Calculated properties

the Mo(C6H6)2/HCOOH thermal ALD process for Mo on Mo(321) (doses: 10 Pa for 2 s then 100 Pa for 10 s, with 5 s purges) was studied in a mean-field microkinetic model on rev-vdW-DF2 (worse than guessing on published processes) (remark: this model missed its lab check; every site acts as a step edge in the model; the precursor already loosens a ligand as it lands; the model has no sink for the precursor's carbon, so any that stays limits growth; saturation is unsure, as dense layers rebuild the surface; self-limited growth), where its net Mo growth per cycle at 400 °C equals 2.1 atoms/nm².
thermal Mo(PF3)6/SiH3CH3 ALD of MoSi2 on tetragonal MoSi2(110) with Mo/Si termination (doses: 10 Pa for 2 s then 100 Pa for 10 s, with 5 s purges) was studied in a mean-field microkinetic model on rev-vdW-DF2 (worse than guessing on published processes) (remark: this model missed its lab check; saturation is unsure, as dense layers rebuild the surface; no growth of MoSi2, with solid C favoured; that may be false, as this functional puts deposition too far uphill), where its net Mo growth per cycle at 400 °C equals 0.00 atoms/nm² and its net Si growth per cycle at 400 °C equals 0.00 atoms/nm².